Within transition-state theory on RPBE-D3(0) on r2SCAN+rVV10 geometries, a defect-free freestanding 1H-WSe₂ monolayer with one F atom on it (remark: not checked against measurements; the atom probably desorbs more easily than it passes; rough, by a factor of ten or more; no tunnelling) is found to have a log10 k (k in s⁻¹) for crossing the sheet's penetration barrier at 25 °C, starting from the landing site of -46.6 and a log10 k (k in s⁻¹) for crossing the sheet's penetration barrier at 400 °C, starting from the landing site of -14.2.